Relaxed structures from a DFT study of interstitial Ga at the 90° Shockley partial in Si (Fd-3m)

They can include metastable forms and reference structures, such as a clean host or a free molecule. Learned potentials proposed many of the starting structures, and made any amorphous part.

The defect in the dipole's cell (GaSi576, charge +1), relaxed in r2SCAN:
577
Lattice="18.8433 -18.9121 -0.0004 21.0148 18.9121 -0.0003 0 0 15.3992" pbc="T T T"
Si 16.451 -13.002 0.039
Si 23.088 -12.982 0.047
Si 18.667 -12.208 0.037
Si 25.262 -12.141 0.045
Si 11.925 -9.86 0.027
Si 18.635 -9.849 0.001
Si 25.24 -9.802 0.002
Si 7.476 -6.653 0.047
Si 9.707 -5.79 0.044
Si 30.658 3.425 0.024
Si 30.689 5.827 0.02
Si 32.935 6.649 0.033
Si 26.25 9.063 0.002
Si 21.788 9.845 -0.001
Si 28.489 9.862 0.029
Si 15.189 12.16 0.046
Si 21.766 12.203 0.031
Si 17.381 12.944 0.015
Si 23.977 12.998 0.042
Si 17.317 15.278 0.035
Si 21.011 -16.15 0.09
Si 16.553 -15.361 0.078
Si 9.698 -3.373 0.066
Si 5.078 -2.746 0.1
Si 38.097 -0.406 0.092
Si 35.892 0.383 0.07
Si 35.362 2.716 0.082
Si 8.643 2.9 0.131
Si 4.343 3.575 0.098
Si 23.886 15.357 0.078
Si 19.472 16.14 0.064
Si 32.002 -2.905 0.162
Si 4.747 -0.391 0.25
Si 2.492 0.405 0.171
Si 9.09 0.622 0.529
Si 32.698 -0.622 0.782
Si 11.356 0.629 1.428
Si 15.733 -0.4 1.701
Si 28.908 -0.417 1.719
Si 19.884 -3.555 1.846
Si 13.147 -3.478 1.827
Si 26.472 -3.538 1.849
Si 15.445 -2.746 1.828
Si 22.117 -2.744 1.846
Si 22.353 -0.391 1.794
Si 17.992 0.391 1.77
Si 24.591 0.419 1.769
Si 18.272 2.739 1.83
Si 11.77 2.911 1.79
Si 20.507 3.545 1.844
Si 13.984 3.596 1.813
Si 15.268 -9.879 1.924
Si 21.951 -9.839 1.925
Si 28.522 -9.793 1.882
Si 17.505 -9.082 1.918
Si 24.15 -9.024 1.921
Si 30.746 -6.784 1.888
Si 17.544 -6.713 1.882
Si 24.177 -6.675 1.888
Si 13.083 -5.86 1.88
Si 19.778 -5.916 1.88
Si 26.387 -5.887 1.876
Si 28.696 -2.79 1.876
Si 34.807 -0.591 1.887
Si 24.933 2.76 1.851
Si 27.227 3.506 1.863
Si 14.048 5.935 1.855
Si 20.624 5.903 1.878
Si 27.315 5.881 1.897
Si 16.256 6.696 1.877
Si 22.854 6.7 1.888
Si 9.684 6.803 1.87
Si 16.285 9.039 1.918
Si 22.897 9.062 1.921
Si 11.905 9.811 1.88
Si 18.485 9.835 1.921
Si 25.127 9.85 1.932
Si 17.697 -16.154 2.004
Si 19.893 -15.352 2.007
Si 19.786 -12.996 1.966
Si 15.272 -12.266 1.953
Si 21.985 -12.195 1.965
Si 10.81 -9.031 1.952
Si 10.827 -6.625 1.957
Si 32.937 -6.021 1.996
Si 6.322 -5.885 1.978
Si 6.253 -3.513 2.013
Si 35.12 -2.906 1.996
Si 8.472 -2.649 2.027
Si 31.72 2.659 2.009
Si 5.438 2.77 2.033
Si 34.069 3.388 1.979
Si 7.565 3.664 2.043
Si 34.046 5.805 1.957
Si 7.506 5.996 1.975
Si 29.576 6.637 1.956
Si 29.602 9.039 1.955
Si 18.461 12.185 1.958
Si 25.111 12.219 1.962
Si 20.655 12.99 1.963
Si 20.559 15.343 1.998
Si 22.75 16.148 2.01
Si 32.948 -3.698 2.126
Si 1.428 -0.405 2.094
Si 39.035 0.4 2.072
Si 5.812 0.423 2.199
Si 31.14 0.351 2.256
Si 8.09 -0.311 2.387
Si 12.37 -0.306 3.423
Si 14.661 0.403 3.602
Si 27.8 0.383 3.638
Si 12.027 -2.649 3.744
Si 19.054 -0.406 3.709
Si 25.587 -0.396 3.705
Si 21.298 0.407 3.727
Si 14.988 2.747 3.731
Si 10.769 3.76 3.741
Si 18.625 -9.86 3.847
Si 25.224 -9.822 3.849
Si 14.16 -9.063 3.844
Si 20.842 -9.061 3.843
Si 27.42 -9.046 3.808
Si 14.193 -6.679 3.808
Si 20.873 -6.703 3.808
Si 27.423 -6.725 3.799
Si 29.642 -6.049 3.797
Si 16.446 -5.912 3.801
Si 23.087 -5.897 3.807
Si 29.659 -3.742 3.793
Si 16.544 -3.548 3.76
Si 23.184 -3.544 3.772
Si 18.803 -2.759 3.767
Si 25.402 -2.75 3.767
Si 28.305 2.703 3.815
Si 21.585 2.757 3.771
Si 17.21 3.534 3.759
Si 23.84 3.557 3.782
Si 17.319 5.89 3.798
Si 23.956 5.917 3.813
Si 10.775 6.066 3.784
Si 12.994 6.74 3.784
Si 19.534 6.689 3.808
Si 26.207 6.69 3.827
Si 19.576 9.045 3.843
Si 13.001 9.061 3.809
Si 21.008 -16.155 3.939
Si 16.516 -15.381 3.906
Si 16.431 -13.018 3.88
Si 23.081 -12.992 3.895
Si 18.651 -12.221 3.88
Si 25.253 -12.156 3.893
Si 11.923 -9.867 3.871
Si 7.478 -6.654 3.897
Si 9.708 -5.791 3.894
Si 9.701 -3.374 3.915
Si 5.078 -2.749 3.95
Si 35.552 0.349 3.944
Si 35.304 2.715 3.902
Si 4.34 3.568 3.946
Si 30.68 5.825 3.911
Si 32.929 6.64 3.884
Si 26.249 9.066 3.855
Si 15.204 9.814 3.854
Si 21.788 9.845 3.851
Si 28.49 9.861 3.882
Si 15.186 12.142 3.913
Si 21.765 12.204 3.885
Si 17.364 12.958 3.898
Si 23.977 12.996 3.893
Si 23.884 15.355 3.929
Si 19.453 16.15 3.931
Si 31.78 -2.866 4.004
Si 37.874 -0.418 3.951
Si 2.496 0.402 4.02
Si 8.644 2.899 3.98
Si 30.639 3.425 3.954
Si 17.303 15.301 3.964
Si 4.75 -0.393 4.099
Si 31.169 -0.62 4.427
Si 9.094 0.621 4.377
Si 11.358 0.629 5.277
Si 28.952 -0.646 5.368
Si 15.73 -0.4 5.555
Si 17.987 0.39 5.628
Si 24.583 0.421 5.646
Si 11.77 2.912 5.641
Si 28.518 -9.793 5.731
Si 30.736 -6.784 5.734
Si 17.554 -6.701 5.731
Si 24.15 -6.708 5.736
Si 13.085 -5.861 5.729
Si 19.786 -5.909 5.73
Si 26.353 -5.943 5.721
Si 19.89 -3.551 5.696
Si 26.4 -3.611 5.697
Si 13.148 -3.479 5.677
Si 28.606 -2.931 5.689
Si 15.446 -2.747 5.679
Si 22.124 -2.743 5.697
Si 22.349 -0.39 5.66
Si 18.271 2.738 5.682
Si 24.926 2.763 5.712
Si 20.505 3.545 5.699
Si 27.214 3.522 5.739
Si 13.983 3.596 5.664
Si 14.047 5.935 5.706
Si 20.623 5.902 5.73
Si 16.255 6.694 5.73
Si 22.853 6.701 5.742
Si 9.683 6.802 5.72
Si 11.902 9.812 5.731
Si 17.672 -16.156 5.838
Si 19.875 -15.36 5.847
Si 13.081 -13.028 5.812
Si 19.773 -13.004 5.811
Si 15.308 -12.221 5.803
Si 21.973 -12.207 5.811
Si 21.937 -9.854 5.773
Si 15.288 -9.849 5.773
Si 17.52 -9.065 5.767
Si 10.812 -9.034 5.801
Si 24.132 -9.048 5.77
Si 10.829 -6.628 5.805
Si 32.916 -5.984 5.826
Si 6.325 -5.886 5.828
Si 34.163 3.511 5.836
Si 27.311 5.892 5.759
Si 7.505 5.995 5.824
Si 29.572 6.649 5.827
Si 16.285 9.035 5.774
Si 29.601 9.046 5.814
Si 22.898 9.062 5.773
Si 18.484 9.832 5.775
Si 25.128 9.852 5.784
Si 18.459 12.181 5.815
Si 25.113 12.22 5.813
Si 20.649 12.996 5.812
Si 32.862 -3.65 5.905
Si 6.256 -3.514 5.861
Si 34.995 -2.778 5.859
Si 8.475 -2.65 5.875
Si 1.391 -0.406 5.911
Si 38.977 0.394 5.873
Si 31.93 2.677 5.87
Si 5.439 2.769 5.88
Si 7.566 3.664 5.892
Si 20.559 15.354 5.853
Si 22.75 16.151 5.859
Si 34.572 -0.437 5.955
Si 5.82 0.424 6.043
Si 8.095 -0.311 6.236
Si 32.296 0.342 6.209
Si 12.369 -0.307 7.274
Si 28.006 0.32 7.349
Si 25.719 -0.398 7.504
Si 14.658 0.403 7.454
Si 27.423 -6.728 7.649
Si 29.65 -3.744 7.631
Si 16.547 -3.546 7.612
Si 23.191 -3.536 7.627
Si 18.807 -2.758 7.619
Si 25.411 -2.744 7.613
Si 12.027 -2.65 7.593
Si 19.053 -0.406 7.565
Si 21.297 0.407 7.586
Si 14.985 2.748 7.582
Si 28.378 2.665 7.619
Si 21.584 2.756 7.625
Si 17.207 3.532 7.61
Si 23.84 3.557 7.64
Si 10.769 3.762 7.591
Si 17.318 5.886 7.649
Si 10.775 6.068 7.634
Si 12.993 6.745 7.636
Si 16.451 -12.995 7.733
Si 23.078 -12.993 7.743
Si 18.667 -12.207 7.732
Si 25.251 -12.158 7.742
Si 11.928 -9.855 7.725
Si 18.634 -9.847 7.698
Si 25.223 -9.825 7.699
Si 14.167 -9.055 7.695
Si 20.849 -9.054 7.695
Si 27.42 -9.048 7.66
Si 14.196 -6.674 7.659
Si 20.88 -6.696 7.661
Si 29.643 -6.049 7.651
Si 16.45 -5.909 7.652
Si 23.094 -5.892 7.658
Si 9.71 -5.792 7.743
Si 30.708 5.801 7.749
Si 23.956 5.917 7.667
Si 19.533 6.687 7.658
Si 26.206 6.695 7.684
Si 32.944 6.657 7.737
Si 19.577 9.042 7.693
Si 12.999 9.067 7.66
Si 26.25 9.07 7.709
Si 15.197 9.835 7.696
Si 21.787 9.847 7.699
Si 28.491 9.864 7.738
Si 15.172 12.17 7.744
Si 21.766 12.206 7.729
Si 17.35 12.99 7.732
Si 23.978 13 7.74
Si 21.001 -16.154 7.779
Si 16.55 -15.354 7.763
Si 7.479 -6.652 7.75
Si 9.702 -3.375 7.764
Si 31.78 -2.877 7.842
Si 5.082 -2.745 7.795
Si 37.951 -0.401 7.822
Si 2.483 0.402 7.839
Si 35.692 0.398 7.832
Si 35.352 2.754 7.768
Si 8.644 2.901 7.83
Si 30.714 3.386 7.773
Si 4.335 3.567 7.791
Si 17.258 15.342 7.773
Si 23.891 15.359 7.774
Si 19.433 16.155 7.775
Si 4.743 -0.391 7.931
Si 31.342 -0.595 8.246
Si 9.096 0.624 8.226
Si 11.358 0.631 9.127
Si 29.08 -0.607 9.174
Si 15.728 -0.4 9.407
Si 26.437 -3.58 9.542
Si 13.147 -3.478 9.528
Si 19.898 -3.546 9.549
Si 28.652 -2.886 9.532
Si 15.446 -2.747 9.53
Si 22.134 -2.739 9.55
Si 22.4 -0.39 9.491
Si 17.985 0.39 9.48
Si 24.661 0.407 9.452
Si 18.268 2.738 9.533
Si 24.96 2.753 9.548
Si 11.769 2.913 9.491
Si 20.501 3.544 9.548
Si 13.982 3.6 9.515
Si 15.295 -9.84 9.625
Si 21.947 -9.843 9.625
Si 28.519 -9.79 9.583
Si 17.527 -9.058 9.619
Si 24.143 -9.035 9.62
Si 30.74 -6.774 9.589
Si 17.559 -6.695 9.583
Si 24.166 -6.692 9.587
Si 13.085 -5.859 9.58
Si 19.792 -5.904 9.582
Si 26.372 -5.918 9.571
Si 27.261 3.494 9.551
Si 14.045 5.939 9.557
Si 20.622 5.9 9.579
Si 27.33 5.873 9.594
Si 16.254 6.698 9.575
Si 22.85 6.703 9.59
Si 9.683 6.805 9.572
Si 16.283 9.041 9.611
Si 22.898 9.064 9.62
Si 11.902 9.82 9.586
Si 18.482 9.84 9.615
Si 25.126 9.856 9.633
Si 18.458 12.192 9.644
Si 17.701 -16.142 9.693
Si 19.896 -15.347 9.7
Si 13.094 -13.014 9.665
Si 19.788 -12.993 9.663
Si 15.321 -12.21 9.655
Si 21.985 -12.197 9.663
Si 10.815 -9.03 9.654
Si 10.829 -6.625 9.658
Si 32.922 -5.976 9.677
Si 6.323 -5.88 9.676
Si 32.87 -3.642 9.75
Si 6.257 -3.509 9.709
Si 35.01 -2.77 9.705
Si 8.476 -2.648 9.723
Si 39.06 0.414 9.721
Si 31.971 2.66 9.72
Si 5.435 2.771 9.728
Si 34.187 3.528 9.689
Si 7.562 3.665 9.741
Si 7.504 5.997 9.674
Si 29.592 6.628 9.666
Si 29.609 9.034 9.661
Si 25.113 12.224 9.661
Si 20.653 12.995 9.655
Si 20.562 15.35 9.684
Si 22.754 16.151 9.7
Si 1.443 -0.4 9.761
Si 34.678 -0.418 9.797
Si 5.814 0.424 9.882
Si 8.091 -0.31 10.079
Si 32.42 0.334 10.075
Si 12.365 -0.306 11.125
Si 28.049 0.352 11.149
Si 25.755 -0.39 11.348
Si 14.654 0.403 11.303
Si 12.025 -2.649 11.444
Si 19.071 -0.405 11.407
Si 21.325 0.404 11.418
Si 14.985 2.747 11.431
Si 10.767 3.763 11.442
Si 18.642 -9.84 11.549
Si 14.17 -9.052 11.547
Si 20.857 -9.047 11.546
Si 27.426 -9.034 11.511
Si 14.198 -6.672 11.51
Si 20.888 -6.689 11.511
Si 27.433 -6.711 11.502
Si 29.652 -6.021 11.507
Si 16.452 -5.907 11.502
Si 23.105 -5.884 11.509
Si 29.668 -3.708 11.49
Si 16.548 -3.544 11.462
Si 23.212 -3.528 11.478
Si 18.809 -2.756 11.468
Si 25.439 -2.734 11.464
Si 28.4 2.683 11.468
Si 21.592 2.755 11.466
Si 17.206 3.536 11.459
Si 23.848 3.551 11.469
Si 17.316 5.892 11.496
Si 23.959 5.913 11.507
Si 10.775 6.07 11.485
Si 12.992 6.75 11.488
Si 19.532 6.688 11.504
Si 26.21 6.687 11.515
Si 19.577 9.042 11.532
Si 12.999 9.073 11.513
Si 15.204 9.826 11.541
Si 21.788 9.846 11.547
Si 21.01 -16.149 11.635
Si 16.572 -15.342 11.616
Si 16.464 -12.985 11.585
Si 23.084 -12.986 11.595
Si 18.678 -12.199 11.584
Si 25.257 -12.15 11.594
Si 11.931 -9.853 11.578
Si 25.229 -9.815 11.551
Si 7.476 -6.649 11.595
Si 9.708 -5.789 11.593
Si 9.699 -3.372 11.615
Si 5.082 -2.745 11.644
Si 35.816 0.423 11.633
Si 35.379 2.765 11.616
Si 30.746 3.369 11.622
Si 4.342 3.573 11.645
Si 30.722 5.793 11.599
Si 32.953 6.66 11.589
Si 26.251 9.066 11.551
Si 28.49 9.867 11.577
Si 15.189 12.156 11.58
Si 21.768 12.204 11.575
Si 17.367 12.977 11.573
Si 23.979 12.999 11.588
Si 17.295 15.326 11.597
Si 23.89 15.357 11.62
Si 19.462 16.151 11.613
Si 31.805 -2.856 11.698
Si 38.038 -0.398 11.653
Si 2.518 0.41 11.692
Si 8.64 2.902 11.68
Si 4.763 -0.389 11.784
Si 31.41 -0.558 12.104
Si 9.085 0.623 12.076
Si 28.999 -0.572 13.048
Si 11.351 0.629 12.977
Si 15.732 -0.4 13.251
Si 22.406 -0.389 13.336
Si 17.99 0.391 13.319
Si 24.668 0.413 13.292
Si 11.767 2.911 13.34
Si 28.524 -9.782 13.433
Si 30.747 -6.754 13.443
Si 17.56 -6.694 13.432
Si 24.169 -6.687 13.441
Si 13.084 -5.859 13.43
Si 19.793 -5.903 13.431
Si 26.377 -5.912 13.427
Si 26.439 -3.576 13.409
Si 13.147 -3.478 13.378
Si 19.9 -3.544 13.396
Si 28.658 -2.873 13.405
Si 15.444 -2.746 13.378
Si 22.138 -2.737 13.396
Si 18.272 2.74 13.379
Si 24.947 2.759 13.388
Si 20.507 3.546 13.392
Si 27.236 3.505 13.38
Si 13.981 3.596 13.363
Si 14.047 5.935 13.404
Si 20.623 5.904 13.426
Si 27.321 5.881 13.434
Si 16.253 6.698 13.426
Si 22.854 6.7 13.436
Si 9.685 6.811 13.423
Si 11.904 9.834 13.439
Si 13.102 -13.014 13.517
Si 19.789 -12.991 13.517
Si 15.327 -12.209 13.507
Si 21.986 -12.194 13.515
Si 15.297 -9.84 13.476
Si 21.95 -9.841 13.477
Si 17.528 -9.056 13.47
Si 10.812 -9.03 13.503
Si 24.147 -9.031 13.472
Si 10.828 -6.624 13.507
Si 32.947 -6.003 13.516
Si 6.322 -5.883 13.526
Si 35.066 -2.799 13.529
Si 34.211 3.527 13.547
Si 7.508 6.001 13.526
Si 29.577 6.649 13.491
Si 16.284 9.041 13.464
Si 29.603 9.047 13.499
Si 22.898 9.062 13.469
Si 18.488 9.827 13.461
Si 25.127 9.851 13.48
Si 18.47 12.172 13.484
Si 25.112 12.22 13.511
Si 20.659 12.989 13.504
Si 20.572 15.343 13.532
Si 17.702 -16.144 13.551
Si 19.897 -15.346 13.556
Si 32.935 -3.678 13.56
Si 6.252 -3.511 13.561
Si 8.471 -2.648 13.575
Si 1.474 -0.398 13.61
Si 34.846 -0.433 13.561
Si 39.108 0.418 13.566
Si 31.995 2.673 13.594
Si 5.438 2.773 13.582
Si 7.565 3.668 13.593
Si 22.761 16.15 13.55
Si 5.809 0.425 13.747
Si 8.087 -0.31 13.937
Si 32.643 0.371 13.903
Ga 30.511 -0.814 14.971
Si 12.367 -0.306 14.972
Si 27.935 0.375 15.087
Si 19.064 -0.405 15.25
Si 25.673 -0.383 15.241
Si 14.658 0.403 15.15
Si 16.546 -3.546 15.309
Si 23.197 -3.532 15.33
Si 18.806 -2.757 15.314
Si 25.418 -2.732 15.323
Si 12.024 -2.649 15.293
Si 21.314 0.406 15.258
Si 14.987 2.747 15.279
Si 28.331 2.707 15.311
Si 21.59 2.756 15.315
Si 17.209 3.534 15.306
Si 23.848 3.552 15.32
Si 10.768 3.761 15.291
Si 17.319 5.89 15.346
Si 10.777 6.067 15.333
Si 12.995 6.743 15.334
Si 14.163 -9.059 15.396
Si 20.851 -9.052 15.396
Si 27.441 -9.014 15.362
Si 14.194 -6.676 15.36
Si 20.882 -6.694 15.361
Si 27.456 -6.681 15.355
Si 29.683 -5.973 15.366
Si 16.448 -5.91 15.351
Si 23.097 -5.886 15.36
Si 29.751 -3.628 15.376
Si 23.958 5.913 15.357
Si 19.534 6.69 15.355
Si 26.21 6.684 15.368
Si 19.576 9.046 15.389
Si 13.003 9.064 15.356
Si 15.204 9.827 15.397
